DFT (r2SCAN) run on Ca5CAs2 (space group Cmcm) finished: formation energy = -0.80 eV per atom